{"compound": "ZnWN2", "space_group": "P63/mmc", "method": "HSE", "elastic Debye temperature [K]": 528.4}
{"compound": "BeAg2GeO4", "space_group": "I-4", "method": "r²SCAN", "elastic Debye temperature [K]": 331.3}
{"compound": "rhombohedral Ca2IrBiO6", "space_group": "R-3, #148", "method": "r²SCAN", "elastic Debye temperature [K]": 374.7}
{"compound": "cubic NbRuCoTi", "space_group": "F-43m, #216", "method": "GGA-PBEsol", "remark": "not the ground state", "elastic Debye temperature [K]": 376.2}
{"compound": "Pt3Ag5", "space_group": "P4/mmm", "method": "r²SCAN", "elastic Debye temperature [K]": 226.8}
{"compound": "tetragonal ordered Mg0.4Cd0.2Zn0.4Se", "space_group": "I-4m2, #119", "method": "WC", "elastic Debye temperature [K]": 222.2}
{"compound": "FrRbMnF5", "space_group": "Pmmm", "method": "Hartree-Fock", "elastic Debye temperature [K]": 184.2}
{"compound": "cubic SbIr7", "space_group": "Fm-3m, #225", "method": "SevenNet-0 (machine-learned potential)", "elastic Debye temperature [K]": 218.3}
{"compound": "SrAsP2", "space_group": "P-1", "method": "HSE", "elastic Debye temperature [K]": 302.6}
{"compound": "rhombohedral InGaAl5P7", "space_group": "R3m, #160", "method": "GGA-PBEsol", "elastic Debye temperature [K]": 458.0}
{"compound": "hexagonal RbBeSb", "space_group": "P63/mmc, #194", "method": "GGA-PBEsol", "elastic Debye temperature [K]": 255.2}
{"compound": "orthorhombic Ti3Mo5", "space_group": "Pbam, #55", "method": "EAM (force field)", "elastic Debye temperature [K]": 399.6}
{"compound": "orthorhombic La2LuSn2", "space_group": "Immm, #71", "system": "keeping the La2ScSn2 lattice", "method": "r²SCAN", "elastic Debye temperature [K]": 241.6}
{"compound": "orthorhombic NiPtSi2", "space_group": "Pmc21, #26", "system": "keeping the IrPtSi2 lattice", "method": "r²SCAN", "elastic Debye temperature [K]": 381.8}
{"compound": "CaCdAs", "space_group": "C2/m", "method": "HSE", "elastic Debye temperature [K]": 259.5}
{"compound": "KLuTe2", "space_group": "P63/mmc", "method": "r²SCAN", "elastic Debye temperature [K]": 189.0}
{"compound": "AgInSe2", "space_group": "R-3m", "method": "DFT-LDA", "elastic Debye temperature [K]": 233.1, "measured": "AgInSe2 (chalcopyrite, I-42d): Debye temperature = 138 K (single crystal)"}
{"compound": "monoclinic ordered Ge2.5Si2.5C", "space_group": "Cm, #8", "method": "PET-OMat-S (machine-learned potential)", "elastic Debye temperature [K]": 455.9}
{"compound": "monoclinic LiIn2GaI4", "space_group": "P2/m, #10", "method": "GGA-PBEsol", "elastic Debye temperature [K]": 136.7, "hole mass (harmonic mean over directions) [m_e]": 0.183}
{"compound": "orthorhombic CsRbZnH4", "space_group": "Cmcm, #63", "method": "r²SCAN", "elastic Debye temperature [K]": 212.5}
{"compound": "orthorhombic La3Pd4Cd4", "space_group": "Immm, #71", "method": "GGA-PBEsol", "elastic Debye temperature [K]": 182.6}
{"compound": "rhombohedral Zr2IrCo", "space_group": "R-3m, #166", "method": "MACE-MPA-0 (machine-learned potential)", "elastic Debye temperature [K]": 253.2}
{"compound": "orthorhombic CoInAl2", "space_group": "Cmcm, #63", "method": "r²SCAN", "elastic Debye temperature [K]": 381.9}
{"compound": "gamma-TiAl", "space_group": "P4/mmm, #123", "method": "HSE", "elastic Debye temperature [K]": 608.5}